Calculated properties

ordered Cs0.25K0.75Cl [Pm-3m, no. 221] by PET-MAD-S 1.6 (machine-learned potential) -> ΔEf -2.22 eV per atom
NbC [P-6m2] by DFT-PBEsol -> D(E) averaged from about 0.4 eV below to about 0.4 eV above EF 0.746 states/eV per atom
hcp Ru [P63/mmc, no. 194], Co on a lattice site, 6.25% Co-doped by DFT-r2SCAN -> D(E) averaged from about 0.4 eV below to about 0.4 eV above EF 0.888 states/eV per atom
Ga2Al5As5Sb2 [R3m], neutral Sb-on-As antisite (site 5 of 5), 42-atom cell by DFT (LDA) -> theoretical largest spacing between adjacent energy levels near the Fermi level 0.265 eV, theoretical HOMO-LUMO energy gap ΔEHL 0.265 eV
NbScB2 [Pmn21, no. 31], neutral missing Nb atom, periodic cell with 32 atoms by DFT (LDA) -> D(E) averaged from about 0.4 eV below to about 0.4 eV above EF 0.593 states/eV per atom
Pt4GeSi [C2/m] by DFT-PBEsol (remark: without LO-TO splitting) -> highest phonon wavenumber at q = 0 (without LO–TO splitting) 365 cm-1
MoSSe, As substitutional on S in a sheet, 25% As-doped by DFT-HSE06 -> theoretical largest spacing between adjacent energy levels near the Fermi level 1.530 eV, theoretical HOMO-LUMO energy gap ΔEHL 0.128 eV, largest single-site spin moment (m_max) 0.264 μ_B
ordered Al0.75Ga0.25N [Pm, no. 6] by PET-MAD-S 1.6 (machine-learned potential) -> Hill-averaged shear modulus GH 122.4 GPa, Hill-averaged Young's modulus 303.4 GPa, Poisson's ratio (Hill) 0.239, empirical Vickers hardness estimate 18.49 GPa, longitudinal wave velocity of the polycrystalline aggregate 9.420 km s⁻¹, transverse elastic wave velocity in the polycrystal 5.516 km s⁻¹
Ge4NF4Cl [Cm, no. 8], nanosheet, N = 2 layers by HSE06@PBE (remark: doubtful) -> VBM depth below vacuum 4.70 eV
WSSe [Cm, no. 8], nanosheet, N = 2 layers by rev-vdW-DF2 (remark: doubtful) -> EA 3.88 eV
KO3Br [R3m, no. 160], (11-20) facet, 12.1 Å slab by PBE+D3(BJ) (remark: doubtful: it includes the strain energy of another functional's geometry) -> E_surf 0.27 J/m2
Ge2SSe [Pmn21], As substituting for S, 12.5% As by rev-vdW-DF2 -> a 3.768 Å, lattice constant b 10.72 Å, length of lattice vector c 4.405 Å, average distance from the impurity site to the 3 nearest atoms 2.571 Å, relative change in mean atomic volume -0.111 %
Al6Ag [R-3, no. 148], (11-20) facet, 11.3 Å slab by DFT-PBEsol -> vacuum work function 4.19 eV
In2PN [P-4m2], neutral N vacancy, 32-atom cell by DFT-PBE -> average outward displacement of the defect's nearest neighbors 0.074 Å, maximum atomic displacement in the host lattice 0.159 Å
In5Mg [P-62m, no. 189], (10-10) facet, 10.1 Å slab by DFT-PBE -> E_surf 0.36 J/m2
Bi2Ca [Cmcm, no. 63], (010) facet, 8.4 Å slab by DFT (LDA) (remark: doubtful) -> D(E) averaged from about 0.2 eV below to about 0.2 eV above EF 0.288 states/eV per atom